Calculated properties

tetragonal Heusler FeRh2Sn by HSE06 (remark: not the ground state) -> density of states within about 0.4 eV of the Fermi energy 0.250 states/eV per atom, largest normal-mode wavenumber at the simulation cell's Brillouin-zone center 232.6 cm-1, largest single-site spin moment (m_max) 3.550 Bohr magnetons
orthorhombic KCuS [Pnma] by B3PW91 -> calculated energy band gap 3.42 eV
monoclinic Al2Ga2TiO8 [C2/m] by HSE06 -> atomic volume 10.7 Å3/atom
rhombohedral Al5As3Sb2 [R3m] by HISS -> calculated energy band gap 1.64 eV